DFT results

* Sc5 Se5 Si1 [C2/m]: DFT-r2SCAN nearest neighbours (Sc–Se) 2.66 Å, nearest neighbours (Sc–Si) 2.66 Å